Calculated properties

Within SCAN, RuSi2 (space group Fm-3m) is found to have a N(E) within ~0.2 eV of E_F of 0.702 states/eV per atom and an average v_F of 5.892 10⁵ m/s.
Within r2SCAN+rVV10, Cu2SbBr (space group P3m1, no. 156) is found to have a N(E) within ~0.2 eV of E_F of 0.213 states/eV per atom.
Within DFT (PBEsol), TaAl (space group P4/mmm) (-1% uniaxial strain along [001]) is found to have a N(E) within ~0.2 eV of E_F of 0.379 states/eV per atom, an elastic strain energy of 1.012 meV per atom and a σ (uniaxial, tension positive) of -1.755 GPa.
NiPdSi2 (space group P2_1/m, no. 11) was studied in DFT (PBE), where its N(E) within ~0.2 eV of E_F equals 0.333 states/eV per atom.
Mo3W2Ta2 (space group C2/m, no. 12) ((001) plane strained biaxially by -1.6%) was studied in DFT (PBEsol), where its N(E) within ~0.2 eV of E_F equals 0.458 states/eV per atom, its elastic strain energy equals 10.77 meV per atom and its half-trace of the in-plane stress tensor (compression negative) equals -6.442 GPa.
C15 CaPd2 (space group Fd-3m) (at 4.5 GPa) was studied in DFT (r2SCAN), where its N(E) within ~0.2 eV of E_F equals 0.502 states/eV per atom.
AlZr (space group P4/mmm, no. 123) was studied in DFT (LDA), where its N(E) within ~0.2 eV of E_F equals 0.747 states/eV per atom and its average v_F equals 4.950 10⁵ m/s.
NiPdTi2Si4 (space group Pm, no. 6) (P = 3 GPa) was studied in DFT (r2SCAN), where its N(E) within ~0.2 eV of E_F equals 0.379 states/eV per atom.